- FeMnO₃ [Ibca]: r2SCAN+U total magnetic moment per atom 0.00 μ_B/atom